First-principles data

| Crystal | Symmetry | Case | Functional | Result |
|---|---|---|---|---|
| Ir$_2$Sc$_3$Si$_4$ | #62 | 193Ir nuclear gamma resonance (NGR) spectrum | r²SCAN | mean isomer shift against Ir metal 0.40 mm/s |
| IrMnZn$_2$ | #123 | - | r²SCAN | formation energy -0.3 eV per atom |
| NdAu2Si2 | I4/mmm | - | r²SCAN | states at Fermi level with spin-orbit coupling 0.24 per eV per atom |
| O$_6$TaV$_2$ | #38 | - | r2SCAN+U | mean Bader charge (Ta) 3.04 e; mean Bader charge (V) 2.12 e; mean Bader charge (O) -1.21 e |
| In$_5$Ir$_2$Sc$_4$ | #10 | - | r²SCAN | bulk modulus 81 GPa |
| CuIrRu | #129 | - | r²SCAN | unscreened plasma energy of free electrons 6.21 eV; least unscreened plasma energy over polarisations 4.70 eV; plasmonic quality −ε1/ε2 at 633 nm 0.40; sunlight absorbed by an opaque piece 26 %; daylight through a 10 nm film 9 %; width of hyperbolic range 0.00 eV |
| Br$_2$I | #2 | - | r2SCAN+rVV10 | volume 36 Å³ per atom |
| LaNi$_{10}$Sr | #47 | - | r²SCAN | site moments (Sr) -0.04 μB; site moments (La) -0.09 μB |
| Cl$_2$FKSn | #11 | - | r2SCAN+rVV10 | electron mass within layers 0.62 m_e; electron density of states mass 0.90 m_e; effective density of conduction states at 300 K 2.2e+19 per cm³; distance to the next conduction band 0.55 eV; hole mass 2.1 m_e; hole mass within layers 1.6 m_e |
| Cs$_2$I$_6$NaRh | #225 | - | r2SCAN+rVV10 | highest NQR line (I) 301 MHz |
| C22H16N6O10Zn | P-1 | - | r2SCAN+rVV10 | electron effective mass 6.80 electron masses |
| Ag$_2$Al$_3$Zn | #123 | - | r²SCAN | permittivity at 633 nm (ε1) -24; permittivity at 633 nm (ε2) 18 |
| BiCu6O8Br | Fm-3m | - | r²SCAN | nearest neighbours (Cu–O) 1.93 Å; nearest neighbours (Bi–O) 2.27 Å; nearest neighbours (Cu–Br) 3.27 Å |
| Bi$_2$MgO$_6$Ti | #99 | - | r²SCAN | quadrupole coupling size (Mg) 4.48 MHz; highest NQR line (Mg) 1.34 MHz; field gradient Vzz (Ti) 1.29 ×10²¹ V/m²; field gradient's asymmetry (Ti) 0.00; quadrupole coupling size (Ti) 7.69 MHz; highest NQR line (Ti) 1.65 MHz |
| C$_{23}$H$_{32}$O$_6$ | #1 | - | r2SCAN+rVV10 | distance to the next valence band 0.10 eV |
| At$_2$MnO$_6$ | #4 | - | r2SCAN+U | distance to the next valence band of its spin 0.16 eV |